{"formula": "SnGa₆In₈", "sg": "R3̄", "xc": "DFT-r2SCAN", "formation energy per atom [eV per atom]": 0.1}
{"formula": "CuPt₈Pd₂", "sg": "C2/m", "xc": "DFT-r2SCAN", "formation energy per atom [eV per atom]": 0.0}
{"formula": "Os₃Pu₅", "sg": "I4/mcm", "xc": "DFT-r2SCAN", "formation energy per atom [eV per atom]": -0.1}
{"formula": "Sn₂GaCsF₈", "sg": "P1̄", "xc": "DFT-r2SCAN", "formation energy per atom [eV per atom]": -2.7}
{"formula": "CuLa₂", "sg": "I4/mmm", "xc": "DFT-r2SCAN", "formation energy per atom [eV per atom]": -0.1}
{"formula": "Al₂₀Cr₂Ca", "sg": "Fd3̄m", "xc": "DFT-r2SCAN", "formation energy per atom [eV per atom]": -0.1}
{"formula": "GaPd₄MgSc₂", "sg": "P4/mmm", "xc": "DFT-r2SCAN", "formation energy per atom [eV per atom]": -0.8}
{"formula": "Al₃ZnAc", "sg": "I4mm", "xc": "DFT-r2SCAN", "formation energy per atom [eV per atom]": -0.4}
{"formula": "Sn₂Ti₃Mn₃O₁₆", "sg": "Cm", "xc": "r2SCAN+U", "formation energy per atom [eV per atom]": -2.3}
{"formula": "Ga₂Zn₃Mg₂", "sg": "C2/m", "xc": "DFT-r2SCAN", "formation energy per atom [eV per atom]": -0.1}
{"formula": "InCsO₂", "sg": "I4̄2d", "xc": "DFT-r2SCAN", "formation energy per atom [eV per atom]": -1.7}
{"formula": "Au₅MgSb", "sg": "P4/mmm", "xc": "DFT-r2SCAN", "formation energy per atom [eV per atom]": -0.2}